Calculated properties

Al5Ga3P4As4 (space group Cm) | r2SCAN+D4 | ΔHf: -0.34 eV atom⁻¹
LiSbF6 (space group R-3) | r2SCAN+D3(BJ)-ATM+SOC | ΔHf: -2.75 eV atom⁻¹
Nb6WPd (space group I4/mmm) | MACE-MPA-0 (machine-learned potential) | ΔHf: -0.06 eV atom⁻¹
CuPdAu10 (space group C2/m, no. 12) | r2SCAN (remark: doubtful: it includes the strain energy of another functional's geometry) | ΔHf: -0.03 eV atom⁻¹
Bi2Te3 (bismuth telluride) (space group Pnma, no. 62), two-dimensional crystal, 1 layer thick | LDA (remark: doubtful: it includes the strain energy of another functional's geometry) | ΔHf: -0.07 eV atom⁻¹
LaScV2O8 (space group I-4m2) | r2SCAN | ΔHf: -3.19 eV atom⁻¹
Sc4Au2CuGa (space group R-3m, no. 166) | HSE06 (remark: doubtful: it includes the strain energy of another functional's geometry) | ΔHf: -0.67 eV atom⁻¹
Hf2Ti2N3 (space group C2/m, no. 12) | r2SCAN+rVV10+SOC | ΔHf: -1.82 eV atom⁻¹
Sc6As5Se (space group C2/m, no. 12) | PBEsol | ΔHf: -1.50 eV atom⁻¹
WPt3Ni (space group C2/c, no. 15) | WC (remark: doubtful: it includes the strain energy of another functional's geometry) | ΔHf: -0.25 eV atom⁻¹
Mg3La2YAg3 (space group Amm2, no. 38) | BEEF-vdW | ΔHf: -0.25 eV atom⁻¹
Ni2CuSn4 (space group R-3m, no. 166) | HSE06 (remark: doubtful: it includes the strain energy of another functional's geometry) | ΔHf: -0.18 eV atom⁻¹
CaMg2ZnN (space group P4/mmm) | r2SCAN | ΔHf: -0.41 eV atom⁻¹
Nb3Mo2CrN6 (space group C2/m, no. 12) | r2SCAN (remark: not the ground state; doubtful: it includes the strain energy of another functional's geometry) | ΔHf: -0.81 eV atom⁻¹
RbK2I3 (space group Immm, no. 71) | vdW-DF3-opt1 | ΔHf: -1.78 eV atom⁻¹
La2YCu3O6 (space group C2/m) | SevenNet-0 (machine-learned potential) | ΔHf: -2.37 eV atom⁻¹
Ba2SrCaSe3S (space group P1, no. 1) | r2SCAN | ΔHf: -2.35 eV atom⁻¹
Ag2GeS2Se (space group Cmc21) | LDA (remark: doubtful: it includes the strain energy of another functional's geometry) | ΔHf: -0.22 eV atom⁻¹
Ba2AuCu (space group Amm2, no. 38) | BLYP (remark: doubtful: it includes the strain energy of another functional's geometry) | ΔHf: -0.54 eV atom⁻¹
TaGa2Al (space group I4/mmm, no. 139) | MS-B86bl (remark: doubtful: it includes the strain energy of another functional's geometry) | ΔHf: -0.23 eV atom⁻¹
Ca3Mg4 (space group P6_3/m, no. 176) | TM (remark: doubtful: it includes the strain energy of another functional's geometry) | ΔHf: -0.01 eV atom⁻¹
Pt7Cu5 (space group Pmm2, no. 25) | PBEsol | ΔHf: -0.11 eV atom⁻¹
La6AuAg2 (space group P-3m1) | PBEsol | ΔHf: -0.22 eV atom⁻¹
Ge2C (space group I-4m2) | HSE06 (remark: doubtful: it includes the strain energy of another functional's geometry) | ΔHf: 0.56 eV atom⁻¹